{"formula": "barium iridium oxide Ba₂IrO₄", "sg": "I4/mmm", "xc": "r2SCAN meta-GGA", "strain at the best match to SrTiO3(001) that keeps its symmetry [%]": 2.6, "smallest cell that fits SrTiO3(001) within 2% [Å²]": 198, "strain at the best simple match to SrTiO3(001) that keeps its symmetry [%]": 2.62, "strain at the best simple match to SrTiO3(001) [%]": 2.6}